Ba6ZrO8 (space group Fm-3m, No. 225) by DFT-r2SCAN => highest principal lattice thermal conductivity (LTC) at 300 K from an r2SCAN phonon BTE calculation 1.81 W/m·K
NdScI3 (space group C2/m, No. 12) by r2SCAN+rVV10 => highest principal lattice thermal conductivity (LTC) at 300 K from an r2SCAN phonon BTE calculation 3.43 W/m·K